First-principles data

Task: estimate the r2SCAN+rVV10 result for InAlN<sub>2</sub> in P3m1, #156 (non-spin-polarized).
Answer: volume 12.8 Å³/atom

Task: estimate the r2SCAN meta-GGA result for Ge<sub>5</sub>SiO<sub>12</sub> in P-1, #2.
Answer: density 6.03 g/cm³, energy above competing phases 68 meV/atom and cohesive energy 5.18 eV/atom

Task: estimate the r2SCAN meta-GGA result for Ni<sub>7</sub>B in Cmcm, #63 (remark: the magnetic order is undecided).
Answer: net magnetic moment 0.00 μB/atom

Task: estimate the r2SCAN meta-GGA result for Ba<sub>3</sub>Gd<sub>2</sub>O<sub>7</sub> in I4/mmm, #139.
Answer: bulk modulus 95 GPa

Q: What does r2SCAN meta-GGA give for In2SiO3 in Pnma?
A: The density is 4.25 g/cm³, the energy above competing phases is 67 meV/atom, the cohesive energy is 4.97 eV/atom and the states at Fermi level is 0.07 per eV per atom.

Task: estimate the r2SCAN+U+rVV10 result for BiNi<sub>2</sub>TiO<sub>6</sub> in R3, #146.
Answer: formation energy -1.77 eV/atom

Task: estimate the DFT (PBEsol) result for RaTe<sub>3</sub> in P-42<sub>1</sub>m, #113.
Answer: change of the gap with temperature near 300 K at a fixed lattice -0.489 meV/K, electronic permittivity in PBEsol 13.60, static permittivity in PBEsol 27.8 and mean energy of the polar phonons in PBEsol 11 meV

Q: What does PBEsol+DMFT at 600 K with a fixed double counting, paramagnetic give for VPd<sub>2</sub> in Immm, #71 (double counting: fixed, bands: pbesol, kelvin: 600)?
A: The paramagnet's gap by DMFT is 0.0 eV, the mass enhancement by DMFT is 1.50, the electronic heat capacity coefficient γ by DMFT, per formula unit is 8.9 mJ/(mol K²), the paramagnet's largest lasting local moment along one axis by DMFT is 0.60 μB and the largest instantaneous local moment along one axis by DMFT is 2.10 μB.